First-principles data

According to PBE+D3(BJ), TiMoSe4 in P-6m2, no. 187 (+1.5% [0001]/[11-20] shear strain) (remark: doubtful) has a density of states within about 0.2 eV of the Fermi level of 0.230 states/eV per atom.
According to r2SCAN meta-GGA, Pt6CuAl in P4/mmm, no. 123 has a density of states within about 0.2 eV of the Fermi level of 0.860 states/eV per atom.
According to GGA-PBE, Ti2Au3In3 in Amm2, no. 38 has a density of states within about 0.2 eV of the Fermi level of 0.643 states/eV per atom.
According to GGA-PBE, TiHfSi2 in Pmmm, no. 47 has a density of states within about 0.2 eV of the Fermi level of 0.514 states/eV per atom and a mean Fermi velocity of 4.503 10⁵ m/s.
At the DFT-LDA level, face-centered cubic Ir shows a density of states within about 0.2 eV of the Fermi level of 0.884 states/eV per atom, a mean Fermi velocity of 8.158 10⁵ m/s, a shear modulus (Hill average) of 247.8 GPa, a Young's modulus (Hill average) of 617.8 GPa, an elastic constant C11 of 665.4 GPa and an elastic constant C12 of 276.2 GPa. As measured, Ir (Fm-3m) has a shear modulus of 210 GPa (fcc, 293 K), a Young's modulus of 520 GPa (fcc), a C11 of 580 GPa (fcc, 298 K) and a C12 of 242 GPa (single crystal, 300 K).
At the r2SCAN meta-GGA level, Y2Au2MgSn in P3m1 shows a density of states within about 0.2 eV of the Fermi level of 0.710 states/eV per atom.
At the GGA-PBE level, TiRu3Al6 in Amm2, no. 38 (+1% equibiaxial strain in (010)) shows a density of states within about 0.2 eV of the Fermi level of 0.420 states/eV per atom.
At the r2SCAN+rVV10 level, Lu3ZrTe4 in Pm-3m, no. 221 shows a density of states within about 0.2 eV of the Fermi level of 0.779 states/eV per atom.